* SnSSe, sheet, +2.4% uniaxial strain along a shortest lattice vector, other dimensions held: HSE06@PBE (remark: doubtful) ionisation energy 6.95 eV
* Na2TaVO6 (space group P4/mmm): r²SCAN total magnetic moment per atom 0.00 μB per atom